First-principles data

Al₂O₃ (amorphous, F coverage 7.2 nm⁻²), etch step *AlF + HF(g) → *AlF-F + H (on 1 O) (HF splitting its H-F bond), at a site with one Al that starts bonded to F at 1.78, O at 1.80, O at 1.88, O at 1.88 and O at 1.88 Å, 1.11 nm² cell
functional: HSE06-D3(BJ)//r2SCAN+rVV10
remark: not checked against measurements; a surface atom is also pulled from its site; one patch of a glass that a learned potential made; one site of one small amorphous model; the surface is metastable, as it has a lower form
ΔE_rxn from isolated reactants to product: -1.28 eV

CH₂CHCH₂* → CH₂CCH₂* + H* on the Si-terminated NiSi₂(111) surface
functional: optB88-vdW//rev-vdW-DF2
remark: not checked against measurements
reaction energy with each species adsorbed separately: 0.23 eV

Si₀.₅Ge₀.₅(100)(2×1) at 1 ML H coverage (one H on each dimer atom), reaction Si-H* + Hf(NMe2)4 → Si-Hf(NMe2)3* + HNMe2 (Hf(NMe2)4 = tetrakis(dimethylamido)hafnium), in-plane cell area 1.22 nm²
functional: r2SCAN+rVV10
remark: not checked against measurements; one random arrangement of the alloy
reaction energy before product desorption, relative to the separated reactants: -0.72 eV
reaction energy between isolated reactants and isolated products: -0.18 eV
ΔE_des (gaseous product): 0.54 eV

IrF₂* → IrF* + F* on Ir(211)
functional: rev-vdW-DF2
remark: this method puts whole depositions too far uphill
reaction energy with each species adsorbed separately: -0.81 eV

the reaction cyclo[C(CH2CH3)CH2CH2CH2CH2]* → cyclo[C(CH2CH3)CH2CH2CH2CH]* + H* on Ni(111)
functional: r2SCAN+rVV10//rev-vdW-DF2
remark: not checked against measurements
reaction energy with each species adsorbed separately: -0.75 eV

a-HfO₂ with a surface OH coverage of 6.7 per nm², reaction [C6H6N]* + Hf(MeCp)2Me2 → Me* + [C6H6N]Hf(MeCp)2Me (Hf(MeCp)2Me2 = dimethylbis(methylcyclopentadienyl)hafnium) at a full inhibitor layer of aniline (bound by aniline + OH* → C6H6N* + H2O; 4.2 per nm²), in-plane cell area 1.19 nm²
functional: r2SCAN+rVV10
remark: not checked against measurements; one patch of a glass that a learned potential made
reaction energy before product desorption, relative to the separated reactants: -0.72 eV
reaction energy between isolated reactants and isolated products: 0.43 eV

bond scission in adsorbed CCHCHC to give 2 CHC* on Ru(101̄5)
functional: RPBE//rev-vdW-DF2
remark: not checked against measurements
reaction energy with each species adsorbed separately: -0.54 eV

elementary step SiH₂* + * → SiH* + H* on tetragonal WSi₂(112) with Si termination
functional: rev-vdW-DF2
remark: not checked against measurements
reaction energy with each species adsorbed separately: -0.21 eV

Cu(100) with 1.0 I per nm² on its terrace, etch step *CuI + *I → CuI2(g) (the Cu is an adatom, and takes I from the terrace), 1.01 nm² cell
functional: RPBE//r2SCAN+rVV10
remark: not checked against measurements
ΔE_rxn (to adsorbed products): 0.09 eV

amorphous SiOCN (hydrogen content 11 at.%, cell composition Si₄₀O₄₀N₁₈C₁₀H₁₄), reaction Si-C + H2 → Si-H + H-C of one molecule with one Si-C bond, at a representative 1.84 Å Si–C bond, attacked Si coordinated by 1 O, 2 N and 1 C, leaving C by 2 H and 2 Si at 106°, 113° and 114° to the bond
functional: PBE0-D3(BJ) on r2SCAN+rVV10 geometries
remark: the same calculation in r2SCAN+rVV10 missed its lab check on reaction energies; the glass is a bond-switching model
ΔrE relative to the infinitely separated molecule and glass, negative if exoergic: 1.53 eV

clean (110) surface of tungsten, reaction [S]* + Ru(tmm)(CO)3 → [S]Ru(tmm)(CO)2* + CO (Ru(tmm)(CO)3 = tricarbonyl(trimethylenemethane)ruthenium) at a full inhibitor layer of butanethiol (bound by BuSH → C4H9* + S* + ½ H2; 2.7 per nm²), in-plane cell area 1.48 nm²
functional: r2SCAN+rVV10
remark: not checked against measurements
reaction energy before product desorption, relative to the separated reactants: -0.03 eV
reaction energy between isolated reactants and isolated products: 0.83 eV

the reaction SiF2N(CH3)2* → SiFN(CH3)2* + F* on Si-terminated MnP-type RhSi(011) (axes b < a < c)
functional: optB88-vdW//rev-vdW-DF2
remark: not checked against measurements
reaction energy with each species adsorbed separately: -0.08 eV

CHNH₂* → CHNH* + H* on Rh(111)
functional: r2SCAN+rVV10//rev-vdW-DF2
remark: not checked against measurements; the slab's lower magnetic state isn't used
reaction energy with each species adsorbed separately: -0.18 eV

scission of chemisorbed Ti(CH₃) into adsorbed Ti and adsorbed CH₃ on Al-terminated Al₃Ti(110)
functional: r2SCAN+rVV10//rev-vdW-DF2
remark: this method puts whole depositions too far uphill
reaction energy with each species adsorbed separately: 0.68 eV

AlI₂* + CuCl* -> AlClI₂* + Cu* on Al-terminated θ-CuAl₂ (001)
functional: rev-vdW-DF2
remark: this method puts whole depositions too far uphill; the surface itself rearranges
reaction energy with each species adsorbed separately: 0.02 eV

NH₃ + I → NH₂ + HI reaction with all species adsorbed on Ni/Si-terminated NiSi(111)
functional: rev-vdW-DF2
remark: not checked against measurements
reaction energy with each species adsorbed separately: 1.41 eV

Si(111), with one H on each top Si atom, etch step (*Si)3Si• + Br2(g) → (*Si)3SiBr + Br(g) (the dangling bond taking Br from Br2), 1.15 nm² cell
functional: r2SCAN+rVV10
remark: not checked against measurements; without the halogen atom's spin-orbit coupling
ΔE_rxn with reactants and products at infinite separation: -1.51 eV
reaction energy ΔEr (free reactants to adsorbed products, desorption excluded): -1.97 eV

reaction Ni(tmeda)Cl* → NiCl* + tmeda* on Ni-terminated δ-Ni2Si(100) (axes b < a < c), tmeda: tetramethylethylenediamine
functional: optB88-vdW//rev-vdW-DF2
remark: this method puts whole depositions too far uphill
reaction energy with each species adsorbed separately: -0.50 eV

hydroxylated monoclinic ZrO2(-111), with 4.5 bridging OH per nm², reaction [C4H9S]* + Ru(tmm)(CO)3 → [C4H9S]Ru(tmm)(CO)2* + CO (Ru(tmm)(CO)3 = tricarbonyl(trimethylenemethane)ruthenium) at a full inhibitor layer of butanethiol (bound by BuSH + OH* → C4H9S* + H2O; 3.0 per nm²), less one molecule per cell,, 1.33 nm² cell
functional: r2SCAN+rVV10
remark: not checked against measurements
reaction energy before product desorption, relative to the separated reactants: -0.16 eV
reaction energy between isolated reactants and isolated products: -0.03 eV

clean (110) surface of molybdenum, reaction C3H9Si* + H2 → C3H10Si + H* at a full inhibitor layer of chlorotrimethylsilane (bound by SiMe3Cl → SiC3H9* + Cl*; 2.0 per nm²), in-plane cell area 1.54 nm²
functional: RPBE//r2SCAN+rVV10
remark: r2SCAN+rVV10 missed its lab check on layers' densities and losses
reaction energy between isolated reactants and isolated products: -0.91 eV

a-SiO₂ with a surface OH coverage of 4.1 per nm², reaction O-H* + WCl5 → O-WCl4* + HCl at a full inhibitor layer of (dimethylamino)trimethylsilane (bound by SiMe3(NMe2) + H* → SiC3H9* + C2H7N; 2.8 per nm²), less one molecule per cell,, in-plane cell area 1.45 nm²
functional: rev-vdW-DF2//r2SCAN+rVV10
remark: not checked against measurements; one patch of a glass that a learned potential made; the slab has a lower form
reaction energy before product desorption, relative to the separated reactants: -0.27 eV
reaction energy between isolated reactants and isolated products: 0.24 eV

amorphous SiBCN (hydrogen content 8 at.%, cell composition Si₂₈B₂₄N₅₄C₈H₁₀), reaction B-C + H2O → B-OH + H-C of one molecule with one B-C bond, attack on B bonded to 2 N and 1 C, at one 1.59 Å bond chosen for a low-energy TS, the leaving C linked to 3 B and 1 Si with angles of 99°, 116° and 126° to that bond
functional: r2SCAN on r2SCAN+rVV10 geometries
remark: the same calculation in r2SCAN+rVV10 missed its lab check on reaction energies; the glass is a bond-switching model; this glass's gap and easiest reactions may be those of defects
ΔrE relative to the infinitely separated molecule and glass, negative if exoergic: -1.65 eV

clean TiN(100), reaction [C5H7O2]* + Mo(NMe2)4 → NMe2* + [C5H7O2]Mo(NMe2)3* (Mo(NMe2)4 = tetrakis(dimethylamido)molybdenum) at a full inhibitor layer of acetylacetone (enol) (bound by Hacac → C5H7O2* + ½ H2; 3.4 per nm²), less one molecule per cell,, in-plane cell area 1.78 nm²
functional: r2SCAN+rVV10
remark: not checked against measurements; other bonds change too
reaction energy before product desorption, relative to the separated reactants: 0.11 eV

4H-SiC(0001) with single-bilayer steps and hydrogen passivation everywhere but the reaction site, reaction H(g) + CH3* → CH4(g) (abstraction by a radical) at a surface C atom at a step's edge, neighbouring C atom carrying H, lateral cell area 2.62 nm²
functional: HSE06-D3(BJ)//r2SCAN+rVV10
remark: not checked against measurements
energy of the separated products relative to the separated reactants: -1.22 eV